Calculated properties

[TASK on r2SCAN geometries] F-43m AlSb containing 5.4×10²⁰ cm⁻³ of Ge_Al defects (3.12% of Al sites), periodic doping, neutral charge state, lattice vectors held at pristine r2SCAN+rVV10 values, SOC off (remark: not checked against measurements): Ge contribution to the conduction band minimum = 4.0 %, exchange splitting of the conduction band minimum (minority minus majority spin) = 0.033 eV